compound	case	functional	remark	result
amorphous InGaZnO4 with 6.9 OH per nm²	reaction O-H* + MoO2Cl2 → O-MoOCl2(OH)*, 1.16 nm² cell	r2SCAN+rVV10	not checked against measurements; one patch of a glass that a learned potential made; the slab has a lower form	ΔEr for forming the adsorbed products from the non-interacting reactants, with the surface annealed -1.70 eV
the reaction Si3H8* → SiH3SiHSiH3* + H* on Si-terminated C54-TiSi2(111)	-	RPBE//rev-vdW-DF2	not checked against measurements	energy of reaction with all species adsorbed separately -0.49 eV